Computed values

## Cu4 Li1 Th1 [No. 65], (131) face
r²SCAN results
surface energy: 1.3 J/m²

## Au1 N1 Zr2 [No. 194], (101̄1) face
r²SCAN results
surface energy: 1.6 J/m²

## Ni3V2O8 [R-3m], (01-12) surface
r²SCAN results
surface energy: 1.1 J/m²

## Pb2 Zr1 [No. 180], (0001) face
r²SCAN results
surface energy: 1.0 J/m²